Relaxed structures from a DFT study of these cases, among others:
- an antiparallel bilayer of MgBr2 on SnSe2 in AbC AcB stacking; sites lettered from the bottom, anions in capitals, strained to a common lattice
- an antiparallel bilayer of MgBr2 on SnSe2 in AbC BaC stacking; sites lettered from the bottom, anions in capitals, strained to a common lattice
- an antiparallel bilayer of MgBr2 on SnSe2 midway between AbC AcB and AbC BaC stacking; sites lettered from the bottom, anions in capitals, strained to a common lattice
- an antiparallel bilayer of MgBr2 on SnSe2 in AbC CbA stacking; sites lettered from the bottom, anions in capitals, strained to a common lattice
- an antiparallel bilayer of MgBr2 on SnSe2 sliding from AbC AcB to AbC BaC stacking; sites lettered from the bottom, anions in capitals, strained to a common lattice
- an antiparallel bilayer of MgBr2 on SnSe2 with its upper layer shifted 1/6 of the cell's long diagonal from AbC CbA stacking; sites lettered from the bottom, anions in capitals, strained to a common lattice
- an antiparallel bilayer of MgBr2 on SnSe2 with its upper layer shifted 5/12 of the cell's long diagonal from AbC CbA stacking; sites lettered from the bottom, anions in capitals, strained to a common lattice
- an antiparallel bilayer of MgBr2 on SnSe2 with its upper layer shifted 7/12 of the cell's long diagonal from AbC CbA stacking; sites lettered from the bottom, anions in capitals, strained to a common lattice

They can include metastable forms, forms that only their symmetry keeps from distorting, and reference structures, such as a clean host or a free molecule. Many lattices were held, and may come from another functional.

A free-standing sheet (2 Se and 1 Sn atoms), relaxed in r2SCAN+rVV10:
3
Lattice="3.306 -1.9087 0 3.306 1.9087 0 0 0 18" pbc="T T F"
Se 0 0 7.421
Sn 2.204 0 9
Se 4.408 0 10.579

A free-standing sheet (2 Br, 1 Mg, 2 Se and 1 Sn atoms), relaxed in r2SCAN+rVV10:
6
Lattice="3.306 -1.9087 0 3.306 1.9087 0 0 0 24" pbc="T T F"
Se 0 0 6.968
Sn 2.204 0 8.548
Se 4.408 0 10.128
Br 4.408 0 14.029
Mg 2.204 0 15.531
Br 0 0 17.031

A free-standing sheet (2 Br, 1 Mg, 2 Se and 1 Sn atoms), relaxed in r2SCAN+rVV10 with the layers' lateral shift held:
6
Lattice="3.306 -1.9087 0 3.306 1.9087 0 0 0 24" pbc="T T F"
Se 0.005 0 7.096
Sn 2.207 0 8.675
Se 4.399 0 10.256
Br 5.518 0 13.902
Mg 3.304 0 15.403
Br 1.096 0 16.904

A free-standing sheet (2 Br, 1 Mg, 2 Se and 1 Sn atoms), relaxed in r2SCAN+rVV10:
6
Lattice="3.306 -1.9087 0 3.306 1.9087 0 0 0 24" pbc="T T F"
Se 0 0 7.274
Sn 2.204 0 8.854
Se 4.408 0 10.433
Br 0 0 13.724
Mg 4.408 0 15.224
Br 2.204 0 16.725

A free-standing sheet (2 Br, 1 Mg, 2 Se and 1 Sn atoms), relaxed in r2SCAN+rVV10 with the layers' lateral shift held:
6
Lattice="3.306 -1.9087 0 3.306 1.9087 0 0 0 24" pbc="T T F"
Se 6.608 0 7.246
Sn 2.202 0 8.825
Se 4.414 0 10.405
Br 0.549 0 13.752
Mg 4.96 0 15.253
Br 2.757 0 16.753

A free-standing sheet (2 Br, 1 Mg, 2 Se and 1 Sn atoms), relaxed in r2SCAN+rVV10 with the layers' lateral shift held:
6
Lattice="3.306 -1.9087 0 3.306 1.9087 0 0 0 24" pbc="T T F"
Se 6.61 0 7.22
Sn 2.203 0 8.799
Se 4.411 0 10.379
Br 1.103 0 13.778
Mg 5.51 0 15.279
Br 3.305 0 16.78

A free-standing sheet (2 Br, 1 Mg, 2 Se and 1 Sn atoms), relaxed in r2SCAN+rVV10 with the layers' lateral shift held:
6
Lattice="3.306 -1.9087 0 3.306 1.9087 0 0 0 24" pbc="T T F"
Se 0.001 0 7.245
Sn 2.204 0 8.824
Se 4.407 0 10.404
Br 1.658 0 13.753
Mg 6.06 0 15.253
Br 3.854 0 16.754

A free-standing sheet (2 Br, 1 Mg, 2 Se and 1 Sn atoms), relaxed in r2SCAN+rVV10:
6
Lattice="3.306 -1.9087 0 3.306 1.9087 0 0 0 24" pbc="T T F"
Se 0 0 7.277
Sn 2.204 0 8.856
Se 4.408 0 10.435
Br 2.204 0 13.722
Mg 0 0 15.222
Br 4.408 0 16.723

A free-standing sheet (2 Br, 1 Mg, 2 Se and 1 Sn atoms), relaxed in r2SCAN+rVV10 with the layers' lateral shift held:
6
Lattice="3.306 -1.9087 0 3.306 1.9087 0 0 0 24" pbc="T T F"
Se 6.608 0 7.094
Sn 2.201 0 8.674
Se 4.415 0 10.254
Br 3.297 0 13.903
Mg 1.105 0 15.404
Br 5.516 0 16.905

A free-standing sheet (2 Br, 1 Mg, 2 Se and 1 Sn atoms), relaxed in rev-vdW-DF2:
6
Lattice="3.3225 -1.9182 0 3.3225 1.9182 0 0 0 24" pbc="T T F"
Se 0 0 6.97
Sn 2.215 0 8.575
Se 4.43 0 10.182
Br 4.43 0 14.008
Mg 2.215 0 15.519
Br 0 0 17.03

A free-standing sheet (2 Br, 1 Mg, 2 Se and 1 Sn atoms), relaxed in rev-vdW-DF2 with the layers' lateral shift held:
6
Lattice="3.3225 -1.9182 0 3.3225 1.9182 0 0 0 24" pbc="T T F"
Se 0.007 0 7.094
Sn 2.219 0 8.699
Se 4.419 0 10.306
Br 5.547 0 13.884
Mg 3.32 0 15.395
Br 1.101 0 16.905

A free-standing sheet (2 Br, 1 Mg, 2 Se and 1 Sn atoms), relaxed in rev-vdW-DF2:
6
Lattice="3.3225 -1.9182 0 3.3225 1.9182 0 0 0 24" pbc="T T F"
Se 0 0 7.273
Sn 2.215 0 8.878
Se 4.43 0 10.484
Br 0 0 13.705
Mg 4.43 0 15.216
Br 2.215 0 16.726

A free-standing sheet (2 Br, 1 Mg, 2 Se and 1 Sn atoms), relaxed in rev-vdW-DF2 with the layers' lateral shift held:
6
Lattice="3.3225 -1.9182 0 3.3225 1.9182 0 0 0 24" pbc="T T F"
Se 6.64 0 7.243
Sn 2.213 0 8.848
Se 4.438 0 10.455
Br 0.551 0 13.735
Mg 4.984 0 15.246
Br 2.77 0 16.756

A free-standing sheet (2 Br, 1 Mg, 2 Se and 1 Sn atoms), relaxed in rev-vdW-DF2 with the layers' lateral shift held:
6
Lattice="3.3225 -1.9182 0 3.3225 1.9182 0 0 0 24" pbc="T T F"
Se 6.642 0 7.218
Sn 2.214 0 8.823
Se 4.435 0 10.429
Br 1.109 0 13.761
Mg 5.537 0 15.272
Br 3.322 0 16.782

A free-standing sheet (2 Br, 1 Mg, 2 Se and 1 Sn atoms), relaxed in rev-vdW-DF2 with the layers' lateral shift held:
6
Lattice="3.3225 -1.9182 0 3.3225 1.9182 0 0 0 24" pbc="T T F"
Se 0 0 7.241
Sn 2.215 0 8.846
Se 4.429 0 10.452
Br 1.665 0 13.737
Mg 6.09 0 15.248
Br 3.873 0 16.758

A free-standing sheet (2 Br, 1 Mg, 2 Se and 1 Sn atoms), relaxed in rev-vdW-DF2:
6
Lattice="3.3225 -1.9182 0 3.3225 1.9182 0 0 0 24" pbc="T T F"
Se 0 0 7.274
Sn 2.215 0 8.879
Se 4.43 0 10.484
Br 2.215 0 13.705
Mg 0 0 15.215
Br 4.43 0 16.725

A free-standing sheet (2 Br, 1 Mg, 2 Se and 1 Sn atoms), relaxed in rev-vdW-DF2 with the layers' lateral shift held:
6
Lattice="3.3225 -1.9182 0 3.3225 1.9182 0 0 0 24" pbc="T T F"
Se 6.64 0 7.092
Sn 2.212 0 8.697
Se 4.438 0 10.304
Br 3.312 0 13.886
Mg 1.11 0 15.397
Br 5.545 0 16.907

A free-standing sheet (2 Se and 1 Sn atoms), relaxed in optB86b-vdW:
3
Lattice="3.3161 -1.9145 0 3.3161 1.9145 0 0 0 18" pbc="T T F"
Se 0 0 7.395
Sn 2.211 0 9
Se 4.421 0 10.605

A free-standing sheet (2 Br and 1 Mg atoms), relaxed in optB86b-vdW:
3
Lattice="3.3161 -1.9145 0 3.3161 1.9145 0 0 0 17" pbc="T T F"
Br 0 0 6.987
Mg 2.211 0 8.5
Br 4.421 0 10.013

A free-standing sheet (2 Br, 1 Mg, 2 Se and 1 Sn atoms), relaxed in optB86b-vdW:
6
Lattice="3.3161 -1.9145 0 3.3161 1.9145 0 0 0 24" pbc="T T F"
Se 0 0 6.972
Sn 2.211 0 8.577
Se 4.421 0 10.185
Br 4.421 0 14.001
Mg 2.211 0 15.515
Br 0 0 17.028

A free-standing sheet (2 Br, 1 Mg, 2 Se and 1 Sn atoms), relaxed in optB86b-vdW with the layers' lateral shift held:
6
Lattice="3.3161 -1.9145 0 3.3161 1.9145 0 0 0 24" pbc="T T F"
Se 0.007 0 7.094
Sn 2.215 0 8.7
Se 4.41 0 10.307
Br 5.536 0 13.878
Mg 3.313 0 15.392
Br 1.099 0 16.905

A free-standing sheet (2 Br, 1 Mg, 2 Se and 1 Sn atoms), relaxed in optB86b-vdW:
6
Lattice="3.3161 -1.9145 0 3.3161 1.9145 0 0 0 24" pbc="T T F"
Se 0 0 7.27
Sn 2.211 0 8.875
Se 4.421 0 10.481
Br 0 0 13.704
Mg 4.421 0 15.217
Br 2.211 0 16.73

A free-standing sheet (2 Br, 1 Mg, 2 Se and 1 Sn atoms), relaxed in optB86b-vdW with the layers' lateral shift held:
6
Lattice="3.3161 -1.9145 0 3.3161 1.9145 0 0 0 24" pbc="T T F"
Se 6.627 0 7.24
Sn 2.208 0 8.846
Se 4.429 0 10.452
Br 0.55 0 13.733
Mg 4.975 0 15.246
Br 2.765 0 16.759

A free-standing sheet (2 Br, 1 Mg, 2 Se and 1 Sn atoms), relaxed in optB86b-vdW with the layers' lateral shift held:
6
Lattice="3.3161 -1.9145 0 3.3161 1.9145 0 0 0 24" pbc="T T F"
Se 6.629 0 7.216
Sn 2.209 0 8.821
Se 4.426 0 10.428
Br 1.106 0 13.757
Mg 5.526 0 15.271
Br 3.315 0 16.784

A free-standing sheet (2 Br, 1 Mg, 2 Se and 1 Sn atoms), relaxed in optB86b-vdW with the layers' lateral shift held:
6
Lattice="3.3161 -1.9145 0 3.3161 1.9145 0 0 0 24" pbc="T T F"
Se 0 0 7.238
Sn 2.211 0 8.843
Se 4.421 0 10.449
Br 1.662 0 13.736
Mg 6.078 0 15.249
Br 3.866 0 16.762

A free-standing sheet (2 Br, 1 Mg, 2 Se and 1 Sn atoms), relaxed in optB86b-vdW:
6
Lattice="3.3161 -1.9145 0 3.3161 1.9145 0 0 0 24" pbc="T T F"
Se 0 0 7.271
Sn 2.211 0 8.875
Se 4.421 0 10.481
Br 2.211 0 13.704
Mg 0 0 15.217
Br 4.421 0 16.729

A free-standing sheet (2 Br, 1 Mg, 2 Se and 1 Sn atoms), relaxed in optB86b-vdW with the layers' lateral shift held:
6
Lattice="3.3161 -1.9145 0 3.3161 1.9145 0 0 0 24" pbc="T T F"
Se 6.627 0 7.092
Sn 2.207 0 8.698
Se 4.43 0 10.305
Br 3.306 0 13.88
Mg 1.108 0 15.394
Br 5.534 0 16.907

A free-standing sheet (2 Br and 1 Mg atoms), relaxed in LDA:
3
Lattice="3.261 -1.8827 0 3.261 1.8827 0 0 0 17" pbc="T T F"
Br 0 0 7.008
Mg 2.174 0 8.5
Br 4.348 0 9.992

A free-standing sheet (2 Br, 1 Mg, 2 Se and 1 Sn atoms), relaxed in LDA:
6
Lattice="3.261 -1.8827 0 3.261 1.8827 0 0 0 24" pbc="T T F"
Se 0 0 7.038
Sn 2.174 0 8.623
Se 4.348 0 10.21
Br 4.348 0 13.975
Mg 2.174 0 15.469
Br 0 0 16.961

A free-standing sheet (2 Br, 1 Mg, 2 Se and 1 Sn atoms), relaxed in LDA with the layers' lateral shift held:
6
Lattice="3.261 -1.8827 0 3.261 1.8827 0 0 0 24" pbc="T T F"
Se 0.005 0 7.174
Sn 2.177 0 8.759
Se 4.34 0 10.346
Br 5.441 0 13.839
Mg 3.259 0 15.333
Br 1.083 0 16.825

A free-standing sheet (2 Br, 1 Mg, 2 Se and 1 Sn atoms), relaxed in LDA:
6
Lattice="3.261 -1.8827 0 3.261 1.8827 0 0 0 24" pbc="T T F"
Se 0 0 7.372
Sn 2.174 0 8.957
Se 4.348 0 10.544
Br 0 0 13.64
Mg 4.348 0 15.135
Br 2.174 0 16.627

A free-standing sheet (2 Br, 1 Mg, 2 Se and 1 Sn atoms), relaxed in LDA with the layers' lateral shift held:
6
Lattice="3.261 -1.8827 0 3.261 1.8827 0 0 0 24" pbc="T T F"
Se 6.517 0 7.339
Sn 2.172 0 8.923
Se 4.355 0 10.51
Br 0.542 0 13.674
Mg 4.892 0 15.169
Br 2.719 0 16.661

A free-standing sheet (2 Br, 1 Mg, 2 Se and 1 Sn atoms), relaxed in LDA with the layers' lateral shift held:
6
Lattice="3.261 -1.8827 0 3.261 1.8827 0 0 0 24" pbc="T T F"
Se 6.519 0 7.313
Sn 2.173 0 8.897
Se 4.353 0 10.485
Br 1.088 0 13.7
Mg 5.435 0 15.194
Br 3.26 0 16.687

A free-standing sheet (2 Br, 1 Mg, 2 Se and 1 Sn atoms), relaxed in LDA with the layers' lateral shift held:
6
Lattice="3.261 -1.8827 0 3.261 1.8827 0 0 0 24" pbc="T T F"
Se 0 0 7.337
Sn 2.174 0 8.921
Se 4.348 0 10.508
Br 1.634 0 13.676
Mg 5.978 0 15.171
Br 3.802 0 16.663

A free-standing sheet (2 Br, 1 Mg, 2 Se and 1 Sn atoms), relaxed in LDA:
6
Lattice="3.261 -1.8827 0 3.261 1.8827 0 0 0 24" pbc="T T F"
Se 0 0 7.375
Sn 2.174 0 8.958
Se 4.348 0 10.545
Br 2.174 0 13.639
Mg 0 0 15.133
Br 4.348 0 16.626

A free-standing sheet (2 Br, 1 Mg, 2 Se and 1 Sn atoms), relaxed in LDA with the layers' lateral shift held:
6
Lattice="3.261 -1.8827 0 3.261 1.8827 0 0 0 24" pbc="T T F"
Se 6.519 0 7.17
Sn 2.172 0 8.755
Se 4.354 0 10.342
Br 3.254 0 13.843
Mg 1.089 0 15.337
Br 5.44 0 16.829

A free-standing sheet (2 Br, 1 Mg, 2 Se and 1 Sn atoms), relaxed in r2SCAN+rVV10 with the layers' lateral shift held:
6
Lattice="3.306 -1.9087 0 3.306 1.9087 0 0 0 24" pbc="T T F"
Se 3.304 1.903 7.171
Sn 2.203 -0.003 8.751
Se 4.411 0.008 10.331
Br 1.103 0.471 13.827
Mg 5.51 0.479 15.328
Br 3.305 0.482 16.828
